DFT results

isolated slab with 6 metal-atom layers built from bulk P42/nmc Hf0.5Zr0.5O2 in the (001) orientation, indexed with a = 3.6 Å, b = 3.6 Å, c = 5.2 Å, alternating Hf/Zr planes, -1.5% in-plane biaxial strain, unpassivated
functional: r2SCAN+rVV10
remark: not checked against measurements
average bond length of 2-fold coordinated surface O: 2.01 Å
average Bader charge on surface O atoms bonded to 2 cations: -1.27 e
average bond length of 4-fold coordinated surface O: 2.23 Å
average Bader charge on surface O atoms bonded to 4 cations: -1.33 e

H-terminated Si(111) (one H per surface Si atom), band of the rock of CH3 bonded to Si (mixed with the antisymmetric Si-C stretch of CH3 bonded to Si; the 3rd highest in wavenumber of 3 such; 3 modes per cell) at the reacting site after the step Si-H* + SiMe3(NMe2) → Si-SiMe3* + HNMe2, in-plane cell area of 1.2 nm²
functional: rev-vdW-DF2
remark: the product may have lower forms
intensity-weighted ⟨ν̃_harm⟩: 675 cm⁻¹

a-In-Ga-O (cation ratio In:Ga = 3:1), O atom (bonded to 1 In and 2 Ga; 2.64 Å from the defect) at interstitial H (charge +1; as a hydroxyl; nearest metals In at 2.4 Å, Ga at 2.6 Å, In at 2.7 Å, In at 2.9 Å and Ga at 3.2 Å)
functional: LAK on r2SCAN geometries
remark: such values missed their lab check; a learned potential made the glass
C_Q (e²qQ/h) of ¹⁷O: 5.88 MHz

gas-phase DEA channel BBr2(SH) + e⁻ → BBr2 + SH⁻
functional: ωB97M-V//ωB97X-D3(BJ)
remark: not checked against measurements
reaction threshold energy from thermochemistry at 0 K: 2.26 eV

neutral Se atom interacting with a neutral Lu atom in vacuum, collision: head-on, energy: CM frame, electronic state: lowest found
functional: scalar-relativistic CCSD(T)
remark: not checked against measurements
distance of closest approach at 1 eV: 1.853 Å
distance of closest approach at 3 eV: 1.790 Å
distance of closest approach at 10 eV: 1.642 Å
distance of closest approach at 30 eV: 1.424 Å
distance of closest approach at 100 eV: 1.146 Å
distance of closest approach at 300 eV: 0.903 Å

gaseous MoO2Cl(OiPr), name: chloro(isopropoxo)dioxomolybdenum
functional: r2SCAN-D4//ωB97X-D3(BJ)
remark: not checked against measurements; the ion is at best metastable
IE_ad: 9.97 eV

gaseous RhH(PF3)2⁺, doublet, cation of: hydridobis(trifluorophosphine)rhodium
functional: ωB97X-D3(BJ)
Hirshfeld charge of the rhodium atom: 0.40 e
Hirshfeld charge of the hydrogen atom: 0.00 e
Hirshfeld charge on each trifluorophosphine ligand: 0.30 e
unpaired spin population on rhodium from Hirshfeld analysis: 0.97
unpaired spin population on hydrogen from Hirshfeld analysis: 0.00
Hirshfeld spin population on each trifluorophosphine ligand: 0.02

hcp Ru asymmetric 77° GB (9 -5 -4 -3)/(-3 8 -5 -7) with interstitial O, site 73 of 116, sorted from most to least stable with an ML potential, 1.09 solute atoms nm⁻²
functional: RPBE
remark: not checked against measurements
energy change on moving the solute from its most stable site in bulk Ru to this site (negative if bound): -0.52 eV

sphalerite-type AlN with Sc occupying 66.7% of the cation sublattice, cell and ions relaxed to zero stress, single Sc32Al16N48 SQS cell
functional: r²SCAN
remark: the same calculation in HSE06 missed its lab check
theoretical energy gap (counting any defect levels): 2.85 eV

neutral Na atom interacting with a neutral Ag atom in vacuum, lowest electronic state found, classical scattering, repulsive part of the potential, vs. center-of-mass energy
functional: scalar-relativistic ωB97M-V
remark: not checked against measurements
transport cross-section σtr at E = 100 eV: 3.53 Å²
transport cross-section σtr at E = 300 eV: 2.07 Å²
transport cross-section σtr at E = 1000 eV: 1.02 Å²
transport cross-section σtr at E = 3000 eV: 0.482 Å²

Mg-substituted wurtzite ZnO (33.3% cation-site substitution), zero external stress, single Zn32Mg16O48 SQS cell, concerted ferroelectric switching via layered hexagonal geometry
functional: r²SCAN
remark: not checked against measurements
transition-state energy for polarization switching, relative to the initial polar state: 59.8 meV per formula unit
end-point energy difference of the switching path (final minus initial) at fixed dopant arrangement: -0.1 meV per formula unit

wurtzite ZnO (space group P63mc), N on O's site next to a vacancy of Zn, charge -2, spin 1/2, about Cs symmetry, nucleus: O with 3 Zn at 1.88 to 1.89 Å, 3.6 Å from the atom with the most spin, mean of 2 alike
functional: PBEsol on HSE06 geometries
¹⁷O isotropic hyperfine coupling constant: -1.25 MHz
anisotropic part b of the ¹⁷O hyperfine interaction (A∥ = a_iso + 2b): -1.46 MHz
e²qQ/h for ¹⁷O: 4.22 MHz
∫(ρ↑ − ρ↓) dV over the atom's Voronoi cell: 0.009 electrons

Cu2O(100) with 5.6 bridging OH per nm² (a model of copper's native oxide), reaction O-H* + Mo(NMe2)4 → O-Mo(NMe2)3* + HNMe2 (Mo(NMe2)4 = tetrakis(dimethylamido)molybdenum), 1.43 nm² cell
functional: r2SCAN+rVV10
Mo–O bond length of the newly formed bond in the product: 1.91 Å

porous OSG low-k dielectric (SiCOH) with Si:CH3 = 3:2 (represented by Si27C18O45H54), reaction Si-O + H2 → Si-H + H-O of one molecule with one Si-O bond, attack on Si bonded to 4 O, cleaving one typical 1.61 Å bond to O that bridges 2 Si at 143°
functional: r2SCAN on r2SCAN+rVV10 geometries
remark: the same calculation in r2SCAN+rVV10 missed its lab check on reaction energies; the glass is a bond-switching model
energy of reaction from the separated gas molecule and glass, negative when energetically favored: 1.26 eV

reaction Pt(Cp)* → Pt(cyclo[CCHCHCHCH])* + H* on Si-terminated PtSi(011) (axes b < a < c)
functional: optB88-vdW//rev-vdW-DF2
remark: this method puts whole depositions too far uphill
ΔEr (each adsorbed species calculated separately): -0.26 eV

gas-phase dissociative electron attachment e⁻ + NbMe3 → NbMe2⁻ + CH3
functional: r2SCAN-D4//ωB97X-D3(BJ)
remark: not checked against measurements; a ground state's spin is unsure
reaction threshold energy from thermochemistry at 0 K: 1.92 eV

*N2H4 + *Br → *NH2NH + *HBr on the mixed N/Ti-terminated TiN(100) surface
functional: harmonic transition-state theory on optB88-vdW//rev-vdW-DF2
remark: the same calculation in rev-vdW-DF2 missed its lab check on barriers; freeing the products takes more than this barrier; a lower minimum lies just before the saddle; only an estimate, as no saddle converged; a reactant or product has no intact minimum
log10(kf/s⁻¹) at 200 °C, per site at unit coverages: -0.3
log10(kf/s⁻¹) at 300 °C, per site at unit coverages: 2.3
log10(kf/s⁻¹) at 400 °C, per site at unit coverages: 4.1

polar orthorhombic (Pca21) Hf0.5Zr0.5O2 with Al on 6.25% of the cation sites, compensating vacancies on 1.56% of the O sites and uncompensated vacancies on 3.12% of the O sites, stress-free, one quasi-random Hf15Zr15Al2O61 cell, single domain, axis 1 the long one and 3 along the polarization as counted from fluorite
functional: r²SCAN
remark: not checked against measurements
stress-form piezoelectric constant (e33): -1.50 C/m²
stress-form piezoelectric constant (e31): -2.17 C/m²
stress-form piezoelectric constant (e32): -1.31 C/m²
stress-form piezoelectric constant (e15): -0.41 C/m²
stress-form piezoelectric constant (e24): 0.91 C/m²

HCOO adsorbed on Mo(110) already carrying 5.3 Br adatoms per square nanometre, in-plane cell area 1.12 nm²
functional: rev-vdW-DF2
remark: this method missed its lab check on clean surfaces; the layer rearranges into a higher form than its reference, and a lower one may exist
energy of formation from H2O(g), CH4(g) and H2(g): 0.43 eV
ΔΔE_ads vs. clean surface (positive = weaker binding): 0.58 eV

In-Ga-Zn oxide (amorphous, 3:1:2 metal atomic ratio), In atom (bonded to 5 O; 3.92 Å from the defect) at an O vacancy (charge 0; the missing O was bonded to 3 In; nearest metals In at 1.8 Å, In at 1.8 Å, In at 2.1 Å, Ga at 3.6 Å and Zn at 3.7 Å)
functional: LAK on r2SCAN geometries
remark: such values missed their lab check, which had only other elements; a learned potential made the glass
C_Q(¹¹⁵In): 173 MHz

germanium-doped R3m InGaZnO4 with a dopant concentration of 1.4×10²¹ cm⁻³ (11.1% of the zinc sites), ordered uncharged dopants in a crystal with separate gallium and zinc layers, r2SCAN-optimized lattice of the undoped material, spin-orbit effects ignored
functional: TASK on r2SCAN geometries
remark: not checked against measurements
Fermi level position above the CBM: 1.785 eV

Al2O3(0001) (α phase, clean surface), O atom (in C4H10AlO; bonded to C and Al, and to Al of the surface) of reacted AlMe2(OiPr) (split into C4H10AlO (on Al and O) and CH3 (on Al)), surface coverage 0.73 nm⁻²
functional: r2SCAN ΔSCF on r2SCAN+rVV10 geometries
remark: its lab check passed, but had no case like this; other products may be lower
O 1s core ionization energy (relative to the vacuum level of the surface with no adsorbate, calibrated using one experimental peak): 537.55 eV
O 1s binding energy shift relative to the substrate peak: 2.21 eV
O 1s BE shift from the substrate line (initial-state part only): 1.88 eV
O 1s XPS shift due to final-state effects, measured from the substrate's own peak: 0.33 eV

H2O on β-Si3N4(0001) with surface coverages of 6.0 NH2/nm² and 6.0 NH/nm², 0.67 intact molecules per nm²
functional: r2SCAN+rVV10
E_def(surface): 0.23 eV
adsorbate distortion energy: 0.02 eV
interaction energy of the strained adsorbate and surface in the distortion/interaction analysis: -0.82 eV
nonlocal vdW term of the adsorption energy: -0.12 eV
ΔZPE of adsorption: 0.11 eV
maximum adsorbate vibrational wavenumber (harmonic approximation): 3458 cm⁻¹

gas-phase dissociative electron attachment e⁻ + Ru(acac)(cod) → Ru(acac)⁻ + cod, acac: acetylacetonato, cod: 1,5-cyclooctadiene
functional: ωB97M-V//ωB97X-D3(BJ)
remark: not checked against measurements
reaction threshold energy from thermochemistry at 0 K: 3.14 eV

monoclinic gallium oxide, substitutional N impurity at the O site, 3-fold Ga-coordinated O site, mean distance 1.91 Å, total magnetic moment 1 μB for q = +2 and 0 μB for q = +1, metastable configuration for q = +1
functional: HSE
mass-weighted structural difference ΔQ = (Σ mi ΔR_i²)^½ between charge states +2 and +1: 4.51 amu^½ Å
max. atomic displacement, +2/+1: 0.43 Å

wurtzite GaN with Gd on 16.7% of the cation sites, (0001) film at -3% biaxial strain, one quasi-random Ga40Gd8N48 cell, uniform polarization reversal through the layered hexagonal structure
functional: r²SCAN
remark: not checked against measurements
transition-state energy for polarization switching, relative to the initial polar state: 522.4 meV per formula unit
end-point energy difference of the switching path (final minus initial) at fixed dopant arrangement: 6.1 meV per formula unit

gas-phase dissociative ionization e⁻ + InH(OiPr) → InH⁺ + OiPr + 2 e⁻
functional: PBE0-D3(BJ)//ωB97X-D3(BJ)
remark: not checked against measurements
reaction threshold energy from thermochemistry at 0 K: 9.77 eV

polar orthorhombic (Pca21) ZrO2 with Ca on 3.12% of the cation sites and compensating vacancies on 1.56% of the O sites, (111) film at 0% biaxial strain, one quasi-random Zr31CaO63 cell, uniform polarization reversal through the tetragonal structure
functional: r2SCAN+rVV10
volume per cation at the transition state: 34.01 Å^3
theoretical energy gap (at the transition state): 4.23 eV

zinc-blende aluminum phosphide (space group #216), substitutional Sb impurity at the Al site, zero net charge
functional: GGA-PBEsol
remark: from a small supercell, whose images affect the defect strongly; the force constants are rough
diagonal element of the isotropic on-site force-constant matrix of Sb: 8.8 eV/Å²

nickel monosilicide (space group #62), substitutional Hf impurity at the Ni site
functional: GGA-PBEsol
remark: not checked against measurements
ΔEf relative to the most stable Hf site (Ni-rich limit set by E_f = 0 for a native defect): 2.78 eV
ΔEf relative to the most stable Hf site (Si-rich limit set by E_f = 0 for a native defect): 0.00 eV
formation energy above that of the most favorable Hf site, for chemical potentials at the middle of their allowed range: 0.72 eV

t-phase ZrO2 (P42/nmc) with 12.5% Ga (cation-site basis) and 3.12% compensating O vacancies (O-site basis), cell and ions relaxed to zero stress, single Zr28Ga4O62 SQS cell
functional: r2SCAN+rVV10
remark: the tetragonal cell is distorted, and is tetragonal only on average
effective number of nearest neighbors of Ga: 4.3
mean bond length at Ga sites: 1.900 Å
effective number of nearest neighbors of Zr: 6.6
mean bond length at Zr sites: 2.144 Å
effective number of nearest neighbors of O: 3.2
mean bond length at O sites: 2.108 Å

the reaction HF* + O* → OH* + F* on Cu(111)
functional: RPBE//rev-vdW-DF2
remark: a lower minimum lies just before the saddle
activation barrier from reactants adsorbed at infinite separation: 0.01 eV